Simulation summary

α-cristobalite germanium dioxide (P4$_1$2$_1$2, no. 92) by PBEsol+D3 → theoretical widest DOS gap near the Fermi level E$_F$ 3.513 eV, theoretical energy separation between the highest filled and lowest empty states 3.513 eV; vs observed: GeO2 (rutile, P42/mnm): band gap = 4.68 eV
AlB2-type magnesium diboride, (10$\bar{1}$1) surface, 10.6 Å thick by SevenNet-l3i5 (machine-learned potential) → E$_{surf}$ 1.58 J m⁻²
Be$_2$CdZn$_2$Se$_5$ (beryllium cadmium zinc selenide) (R3m, no. 160), neutral V$_\text{Se}$ (next to 1 Be and 3 Zn), 40-site supercell by OFR2 → theoretical widest DOS gap near the Fermi level E$_F$ 1.102 eV, theoretical energy separation between the highest filled and lowest empty states 1.102 eV
MgWPd6 (P4/mmm), neutral Pd vacancy (next to 2 Mg, 8 Pd and 2 W), 32-atom cell by MGGAC → mean density of states in a window of roughly ±0.4 eV centred on E$_F$ 0.457 states/eV per atom
Ag$_4$Sn intermetallic (I4/m, no. 87) by HSE06 (remark: doubtful: it includes the strain energy of another functional's geometry) → enthalpy of formation -0.01 eV atom⁻¹
Rb2PdPtO4 (Amm2) by PBEsol → theoretical bandgap energy 0.00 eV
BaIr$_2$In$_9$ intermetallic (P6/mmm, no. 191), Cd$_\text{In}$ (10-fold site), sublattice concentration 1/18 by r2SCAN → mean density of states in a window of roughly ±0.4 eV centred on E$_F$ 0.205 states/eV per atom
ordered SnTe$_{0.25}$S$_{1.75}$ (P3m1, no. 156) by SCAN+rVV10 → atomic volume 24.5 Å³ per atom
Mg$_2$In$_4$Ga intermetallic (P1, no. 1), Zn$_\text{In}$ (site 8 of 8), sublattice concentration 1/16 by PBEsol → mean density of states in a window of roughly ±0.4 eV centred on E$_F$ 0.410 states/eV per atom
Pt$_2$Ag intermetallic (P2$_1$/m, no. 11), (001) surface, 8.3 Å thick by r2SCAN → mean density of states in a window of roughly ±0.2 eV centred on E$_F$ 1.004 states/eV per atom
Ru$_3$Rh intermetallic (Imm2, no. 44), (100) surface, 8.1 Å thick by r2SCAN → theoretical bandgap energy 0.00 eV
Zr$_2$MoGe$_2$ (zirconium molybdenum germanide) (P4/mbm, no. 127), (100) surface, 13.6 Å thick by PBEsol → E$_{surf}$ 2.43 J m⁻²
LaTaN$_2$O (P2$_1$/m, no. 11) by HSE06 → lattice parameter a 5.863 Å, cell length b 3.916 Å, c-axis length 8.125 Å, mass density 6.908 g/cm3, mean nearest-neighbour distance 2.024 Å, lattice angle β of the conventional cell 110.3 deg
Mg$_2$GaAl$_3$O$_8$ (magnesium gallium aluminum oxide) (R3m, no. 160), P$_\text{O}$ (next to 3 Al and 1 Mg), sublattice concentration 1/32 by r²SCAN+rVV10 → energy of substitution 9.42 eV
thortveitite (scandium disilicate) (C2/m, no. 12), Pd$_\text{Sc}$, doped with 25% palladium by PBEsol → M$_{tot}$ per cell 1 μ_B, maximum site-projected spin moment 0.580 μ_B
Cs$_2$PdH$_2$ (cesium palladium hydride) (I4/mmm, no. 139) by LDA → atomic volume 23.7 Å³ per atom
Pb2SeTe (Pmn21), (100) surface, 11.1 Å film by SevenNet-l3i5 (machine-learned potential) → E$_{surf}$ 0.30 J m⁻²
HgWO4 (C2/c), Ga substituting for Hg, 1 in 4 by r²SCAN+D3(BJ) → energy of substitution -1.34 eV
EuPd$_3$ intermetallic (Pm$\bar{3}$m, no. 221), (111) surface, 9.5 Å thick by PBEsol → mean nearest-neighbour distance 2.815 Å, extent of the slab's atomic coordinates along the surface normal 7.630 Å, smallest interatomic separation 2.787 Å
Ti$_8$CuNi$_2$Pt intermetallic (I4/mmm, no. 139) by HSE06 → mean density of states in a window of roughly ±0.4 eV centred on E$_F$ 0.551 states/eV per atom, mixing enthalpy with respect to P4/mmm Ti$_4$NiPt and P4/mmm Ti$_4$CuNi -7.944 meV atom⁻¹
LaCoPoO6 (P312) by r²SCAN+rVV10 → theoretical widest DOS gap near the Fermi level E$_F$ 1.251 eV, theoretical energy separation between the highest filled and lowest empty states 1.251 eV
MgYNiCu intermetallic (F$\bar{4}$3m, no. 216) by r²SCAN+rVV10 → atomic volume 17.2 Å³ per atom
HfIrCuAl (F-43m), (110) surface, 11.0 Å film by PBEsol → work function Φ 4.20 eV
dicobalt phosphide (P$\bar{6}$2m, no. 189), Au$_\text{Co}$ (4-fold site), sublattice concentration 1/18 by PBEsol → energy of substitution 2.25 eV